Computed values

Cl* on Si-terminated CoSi₂(111) with H preadsorbed at a coverage of 10.8 nm⁻² (slab area 1.12 × 10⁻¹⁴ cm² per cell) was studied in rev-vdW-DF2 (remark: this method missed its lab check on clean surfaces), where its E_ads (negative if bound) equals -3.57 eV and its ΔΔE_ads vs. clean surface (positive = weaker binding) equals -0.35 eV.

Within r²SCAN, Se on O's site in alpha-Al2O3 (space group R-3c) (charge +4, Se relaxed off the site, like an interstitial beside a vacancy) is found to have a shortest Se–O distance among the neighbors of Se and of its initial site of 1.75 angstrom, a stretching constant k(Se–O) for the nearest O among atoms neighboring Se or its starting site of 22.4 eV/Å², a 2nd shortest Se–O distance, counting neighbors of Se and of its unrelaxed position of 1.76 angstrom, a Se–O stretching force constant for the 2nd nearest O atom among the neighbors of Se and of its initial site of 21.2 eV/Å², a shortest Se–Al distance among the neighbors of Se and of its initial site of 2.46 angstrom and a stretching constant k(Se–Al) for the nearest Al among atoms neighboring Se or its starting site of 4.8 eV/Å².